Crystal  Symmetry  Case  Functional  Remark  Result
Zr₈NO₂  -  (10-10)-cut slab, film thickness ~12 Å, plane indexed on the ordered lattice  PBEsol  -  calculated Eg 0.00 eV
Ti₄AlSb  C2/m, #12  (110) facet, 13.6-Å-thick slab  r²SCAN  -  γ_surf 2.07 J m⁻²
CdSbP  C2, #5  Te-on-Sb substitution, 1-in-8 replacement  LDA  doubtful: it includes the strain energy of another functional's geometry  ΔE_sub 0.18 eV
FeIr2Rh  -  (100) film, about 8 Å thick ({110} on the underlying tetragonal axes), with Ru for the outermost Fe  PBEsol  -  near-Fermi-level density of states (DOS, window half-width ≈ 0.2 eV) 1.357 states/eV per atom; spin polarization near the Fermi level -1.16 %; largest atomic spin magnetic moment 2.449 Bohr magnetons
KNa2P  Fm-3m  (110) surface, 5.1 Å film  LAK  doubtful: it includes the strain energy of another functional's geometry  γ_surf 0.31 J m⁻²
RhSb  Pnma, #62  (001) facet, 6.3-Å-thick slab  PET-OMAD-S (machine-learned potential)  -  γ_surf 1.00 J m⁻²
Nb₆Mn₅Ru  Immm, #71  neutral Mn vacancy (site 1 of 3), 24-atom simulation cell  HSE06  -  near-Fermi-level density of states (DOS, window half-width ≈ 0.4 eV) 0.342 states/eV per atom
ScZrSi  P4/nmm, #129  -  vdW-DF2  -  near-Fermi-level density of states (DOS, window half-width ≈ 0.4 eV) 0.806 states/eV per atom